TSA/clean In₀.₅Ga₀.₅As(110), molecular adsorption, coverage 0.69 nm⁻² by r2SCAN+rVV10 (remark: the alloy is an ordered stand-in) -> shortest bond from adsorbate H to surface Ga 2.08 Å, largest change in Si-H bond length on adsorption 0.032 Å, largest change in Si-N bond length on adsorption 0.020 Å